Simulation summary

Crystal & System & Theory & Remark & Average C–Ge bond length (4 bonds of the defect C, 64-site supercell, single k-point) [Å] & Total spin magnetic moment [μB] \\
\hline
zinc-blende SiGe & complex formed by C replacing Si and a Si vacancy, ordered phase of the alloy, net charge -1, Cs point symmetry & r2SCAN & the ground state's spin is unsure; the cell may be too small & 2.101 & 1 \\